DFT results

tetragonal AgHf2InO6 (I-42m, no. 121) by DFT (r2SCAN) → hole mass (harmonic mean over directions) 2.206 m_e
monoclinic As2LiO7Sc (C2, no. 5), -1.2% axial strain in the [100] direction by DFT (PBE) (remark: doubtful) → hole mass (harmonic mean over directions) 3.711 m_e